Calculated properties

Calculations on tetragonal LaMn2SnBi5 in P4/nmm with r2SCAN+rVV10 yield a net moment of 0.00 μB/atom.
Calculations on monoclinic Sn3SiO5 in C2 with r2SCAN+rVV10 yield a net moment of 0.00 μB/atom.
Calculations on trigonal MgSbTe in P-3m1 with r2SCAN+rVV10 yield a net moment of 0.00 μB/atom.
Calculations on FeGa3 in P42/mnm with r²SCAN yield a net moment of 0.00 μB/atom.